Computed values

| Compound | Space group | Case | Functional | Remark | Phonon-limited resistivity at 300 K [μΩ cm] | measured |
|---|---|---|---|---|---|---|
| V2Rh3Ir3 | P-6m2 | - | DFT-r2SCAN | - | 12 | - |
| TaZrN2 | P-62m | - | DFT-PBEsol | - | 22 | - |
| CaYAgZn | F-43m | - | DFT-PBEsol | - | 21 | - |
| SrLaZnIn | F-43m | - | DFT-r2SCAN | - | 60 | - |
| Ti2HfSn | Cmcm | - | DFT-r2SCAN | - | 49 | - |
| intermetallic LaZr₃Al₈ | P3m1 | - | DFT-PBEsol | doubtful | 50 | - |
| magnesium lutetium oxide (MgLu₃O) | Pm-3m | - | DFT-PBEsol | - | 30 | - |
| calcium silver silicide (CaAgSi₃) | I4mm | - | DFT-PBEsol | - | 23 | - |
| La₂CuGeAl₆ | P4mm | - | DFT-r2SCAN | - | 39 | - |
| intermetallic Au₂Ni₃Sn₂ | R-3m | - | DFT-PBEsol | - | 12 | - |
| hafnium niobium tantalum carbide (HfNb₂TaC₄) | P2/m | - | DFT-r2SCAN | - | 28 | - |
| Ru2IrNi2Al5 | P4mm | -3% uniaxial strain along [100] | DFT-PBEsol | - | 12 | - |
| intermetallic Hf₄RhCu | P4/mmm | constrained to the Hf₄RhAu lattice | DFT-r2SCAN | - | 29 | - |
| cadmium copper silicide (CdCu₆Si) | P-6m2 | - | DFT-PBEsol | - | 9 | - |
| intermetallic Cu₃Ag₃Al₂ | P-62m | constrained to the Au₃Ag₃Al₂ lattice | DFT-PBEsol | - | 15 | - |
| hexagonal close-packed Ti | - | ε_[1-100] = -1.6%, uniaxial | DFT-r2SCAN | - | 47 | unstrained Ti (P63/mmc): resistivity = 42 μΩ cm (bulk) |
| SrNiGaGe2 | I4mm | on the lattice of SrNiSnGe2 | DFT-PBEsol | - | 23 | - |
| intermetallic CoCuSn₄ | P4/mmm | - | DFT-r2SCAN | - | 15 | - |
| lanthanum gallium selenide (La₂GaSe) | R-3m | - | DFT-PBEsol | - | 75 | - |
| intermetallic ZrMo | P4/nmm | - | DFT-PBEsol | - | 21 | - |
| intermetallic Pt₂AgCu | P4mm | - | DFT-r2SCAN | - | 7 | - |
| MoNb6Pd | I4/mmm | - | DFT-PBEsol | - | 22 | - |
| Ta₄SnC₂As | P-6m2 | - | DFT-PBEsol | - | 23 | - |
| body-centered cubic V | - | ε_[111] = +0.75%, uniaxial | DFT-r2SCAN | doubtful | 31 | unstrained V (bcc, Im-3m): resistivity = 20 μΩ cm (298 K) |